Simulation summary

Crystal  Space group  Functional  Result  expt.
alpha-As2Te3  C2/m  HSE06  calculated least direct gap 0.80 eV  band gap 1.0 eV (298 K)
monoclinic Zn₂(CN₂)Cl₂  C2/m  r2SCAN+D4  field gradient Vzz at N -3.66 10²¹ V/m²; asymmetry η of the gradient at N 0.10; frequency of ¹⁴N's highest NQR line 1.401 MHz  -